{"formula": "ordered Mg0.5Zn0.5S", "sg": "Cm", "xc": "r2SCAN", "bulk modulus [GPa]": 68}
{"formula": "ZnAg2Pt", "sg": "P4/mmm", "xc": "r2SCAN", "bulk modulus [GPa]": 145}
{"formula": "Co9S8", "sg": "Fm-3m", "xc": "r2SCAN", "bulk modulus [GPa]": 116}
{"formula": "CaYAl", "sg": "P63/mmc", "xc": "r2SCAN", "bulk modulus [GPa]": 45}
{"formula": "Zr2Ba2O5", "sg": "Imma", "xc": "r2SCAN", "bulk modulus [GPa]": 121}
{"formula": "ScHTe", "sg": "P-6m2", "xc": "r2SCAN", "bulk modulus [GPa]": 80}
{"formula": "Y5Sc4Ga4", "sg": "I4/m", "xc": "r2SCAN", "bulk modulus [GPa]": 59}
{"formula": "NbBa2O3N", "sg": "Immm", "xc": "r2SCAN", "bulk modulus [GPa]": 120}